Computed values

Formula; Case; Functional; Remark; Segregation energy from a substitutional site in bulk Ru (negative if bound) [eV]
hcp Ru (112̄3)[11̄00] symmetric tilt grain boundary containing Ti; substitutional at the most open Ru site, one solute per 0.83 nm²; r2SCAN; this method missed its lab check; -0.82